Computed values

TiZr2N in Immm, dilute-limit Hf incorporation | r2SCAN | heat of solution of Hf 0.03 eV | heat of solution of Hf at saturation 0.11 eV | change of volume by one atom of Hf -1.4 Å³
InTi2N MAX phase, dilute-limit Hf incorporation | r2SCAN | heat of solution of Hf -0.58 eV | heat of solution of Hf at saturation 0.17 eV | change of volume by one atom of Hf 5.2 Å³
B31 NiSi, dilute-limit Hf incorporation | r2SCAN | heat of solution of Hf 0.38 eV | heat of solution of Hf at saturation 2.37 eV | change of volume by one atom of Hf 8.4 Å³